Computed values

Within DFT (r2SCAN), orthorhombic Sr2Cu3O5 (Immm, No. 71) (-2.25% (001) biaxial strain, out-of-plane dimension fixed) is found to have a density of states within about 0.2 eV of the Fermi energy of 0.344 states/eV per atom and a half-trace of the in-plane stress tensor (compression negative) of -7.821 GPa. cubic MgCo6GaC2 (Fm-3m, No. 225) (↑↓↑↓ spin stacking of (111) planes) was studied in WC, where its density of states within about 0.2 eV of the Fermi energy equals 0.817 states/eV per atom and its maximum local spin moment equals 0.000 μB. hexagonal BaInP (P6_3/mmc, No. 194) (fixed BaAgP cell) was studied in DFT (LDA), where its density of states within about 0.2 eV of the Fermi energy equals 0.344 states/eV per atom. Within LAK, tetragonal Zr2WAg (P4/mmm, No. 123) is found to have a density of states within about 0.2 eV of the Fermi energy of 0.805 states/eV per atom and a Fermi-surface average of vF of 4.011 10⁵ m/s. tetragonal Nb3Cr2 (P4/mmm, No. 123) (fixed W3Cr2 cell) was studied in DFT (r2SCAN), where its density of states within about 0.2 eV of the Fermi energy equals 0.822 states/eV per atom. cubic RhCo (Pm-3m, No. 221) was studied in WC, where its density of states within about 0.2 eV of the Fermi energy equals 1.626 states/eV per atom, its Fermi-surface average of vF equals 2.907 10⁵ m/s, its spin polarisation of the electronic states near the Fermi level equals -51.44 % and its maximum local spin moment equals 1.990 μB. Within MVS, cubic CrCu7 (Fm-3m, No. 225) is found to have a density of states within about 0.2 eV of the Fermi energy of 0.321 states/eV per atom, a spin polarisation of the electronic states near the Fermi level of -26.88 % and a maximum local spin moment of 3.732 μB. Within DFT (PBEsol), hexagonal YCu3B2 (P6/mmm, No. 191) is found to have a density of states within about 0.2 eV of the Fermi energy of 0.551 states/eV per atom, a G_VRH of 77.47 GPa, an E_Hill of 200.8 GPa, an elastic modulus C11 of 263.5 GPa, an elastic modulus C12 of 90.69 GPa and an elastic modulus C13 of 140.3 GPa. Within r²SCAN+rVV10, Sn3CdO4 (Amm2) (on the lattice of Sn3ZnO4) is found to have a density of states within about 0.2 eV of the Fermi energy of 0.033 states/eV per atom. Within DFT (PBEsol), tetragonal NbPt8 (I4/mmm, No. 139) is found to have a density of states within about 0.2 eV of the Fermi energy of 0.868 states/eV per atom. Within DFT (r2SCAN), cubic MnNbZn4 (F-43m, No. 216) is found to have a density of states within about 0.2 eV of the Fermi energy of 0.380 states/eV per atom, a spin polarisation of the electronic states near the Fermi level of 39.74 % and a maximum local spin moment of 3.598 μB. hexagonal LiK2F6 (P-62m, No. 189) was studied in LAK (remark: doubtful: a missing or small moment may come from starting with too little spin, or none), where its density of states within about 0.2 eV of the Fermi energy equals 1.773 states/eV per atom.